First-principles data

According to PBE, the point defect Sn_Bi in BiNaTe2 (space group R-3m, rhombohedral) (1-in-7 replacement) (remark: doubtful: the moment doesn't fit the electron count, so bands are partly filled on this k-mesh) has a net spin moment of the cell of 0.750 μB and a largest spin moment on one atom of 0.110 μB.

According to PBEsol+U, a neutral Ni vacancy in perovskite KNiF3 (space group Pm-3m) (40-atom cell) has a net spin moment of the cell of 0.000 μB and a largest spin moment on one atom of 1.753 μB.

At the PBE+D3(BJ) level, the point defect Sn_Sb in layered perovskite cesium antimony bromide (1-in-4 replacement) (remark: doubtful: the moment doesn't fit the electron count, so bands are partly filled on this k-mesh) shows a net spin moment of the cell of 0.779 μB and a largest spin moment on one atom of 0.189 μB.

At the PBEsol level, the neutral point defect V_In (next to 1 As and 3 P) in ordered InP0.75As0.25 (space group Amm2, orthorhombic) (simulation box of 32 atoms) (remark: doubtful) shows a net spin moment of the cell of 0.214 μB and a largest spin moment on one atom of 0.049 μB.

According to rev-vdW-DF2, a neutral Te-on-Sc antisite in Sc2Ge2Te5 (space group P-3m1) (36-atom cell) (remark: doubtful) has a net spin moment of the cell of 0.336 μB and a largest spin moment on one atom of 0.078 μB.

At the revTPSS level, the point defect In_Ni in γ-nickel (doped with 12.5% indium) (remark: doubtful) shows a net spin moment of the cell of 2.933 μB.

At the BLYP level, the neutral point defect Al_Cu in AlCuInO4 (space group R3m, rhombohedral) (simulation box of 28 atoms) shows a net spin moment of the cell of 2 μB and a largest spin moment on one atom of 0.450 μB.

At the PBEsol level, the neutral point defect Y_i in half-Heusler BiNiY (simulation box of 24 atoms) (remark: doubtful: the moment doesn't fit the electron count, so bands are partly filled on this k-mesh) shows a net spin moment of the cell of 0.597 μB and a largest spin moment on one atom of 0.044 μB.